HSE run on Nb5V3C3N5 [P3m1] finished: electronic density of states near the Fermi level (within about 0.4 eV) = 0.368 states/eV per atom, G_VRH = 203.5 GPa, Young's modulus (Voigt–Reuss–Hill average) = 506.0 GPa, C11 = 598.0 GPa, C12 = 198.6 GPa, C13 = 127.5 GPa
TPSS run on Hf6RuAl2 [P-62m], neutral Hf vacancy (13-fold site), 27-atom cell finished: electronic density of states near the Fermi level (within about 0.4 eV) = 0.969 states/eV per atom
v2-sregTM run on Au5Cr3 [Cmmm] (remark: not the ground state) finished: electronic density of states near the Fermi level (within about 0.4 eV) = 0.744 states/eV per atom, DOS spin polarization near EF = 45.48 %, maximum local spin moment = 3.769 μ_B
GFN1-xTB (tight binding) run on ZrPt3S2Se6 [P3m1] finished: electronic density of states near the Fermi level (within about 0.4 eV) = 0.493 states/eV per atom
r²SCAN run on BiNiO4 [I41md] finished: electronic density of states near the Fermi level (within about 0.4 eV) = 0.072 states/eV per atom, DOS spin polarization near EF = 75.21 %, maximum local spin moment = 0.982 μ_B
MVS run on TaSi2 [P3112], Be replacing Si, 1 in 18 finished: electronic density of states near the Fermi level (within about 0.4 eV) = 0.247 states/eV per atom
r²SCAN run on Rh3IrMg4 [R-3m], neutral Ir on the Mg site (next to 3 Ir and 5 Rh), 32-atom cell finished: electronic density of states near the Fermi level (within about 0.4 eV) = 0.633 states/eV per atom
GGA-PBEsol run on ordered FeGa0.5Al0.5 [Pm-3m] finished: electronic density of states near the Fermi level (within about 0.4 eV) = 1.120 states/eV per atom, DOS spin polarization near EF = -57.72 %, maximum local spin moment = 0.709 μ_B
HSE run on Zn2AgMg4Sr [R-3m], Au replacing Ag, 1 in 4 finished: electronic density of states near the Fermi level (within about 0.4 eV) = 0.363 states/eV per atom
r²SCAN run on CuPt2W [P4/mmm], neutral Cu on the Pt site, 32-atom cell finished: electronic density of states near the Fermi level (within about 0.4 eV) = 0.448 states/eV per atom
HISS run on Rh2PtAl [I-4m2], neutral Rh vacancy (site 2 of 2), 32-atom cell finished: electronic density of states near the Fermi level (within about 0.4 eV) = 0.491 states/eV per atom
GGA-PBEsol run on TiW3 [Fm-3m] finished: electronic density of states near the Fermi level (within about 0.4 eV) = 0.800 states/eV per atom
r²SCAN run on In5Ag2Ca [Immm], Cu replacing Ag, 1 in 6 finished: electronic density of states near the Fermi level (within about 0.4 eV) = 0.294 states/eV per atom
r2SCAN+rVV10 run on paramontroseite VO2 [Pnma] finished: electronic density of states near the Fermi level (within about 0.4 eV) = 0.411 states/eV per atom, DOS spin polarization near EF = 99.93 %, maximum local spin moment = 0.919 μ_B
GGA-PBEsol run on MnAg2GeTe4 [I-42m] finished: electronic density of states near the Fermi level (within about 0.4 eV) = 0.340 states/eV per atom, DOS spin polarization near EF = 13.87 %, maximum local spin moment = 3.955 μ_B
GGA-PBEsol run on PtTmP [P-6m2], neutral P on the Pt site, 24-atom cell finished: electronic density of states near the Fermi level (within about 0.4 eV) = 2.476 states/eV per atom, DOS spin polarization near EF = -80.78 %, net spin magnetisation per cell = 11.73 μ_B, maximum local spin moment = 1.422 μ_B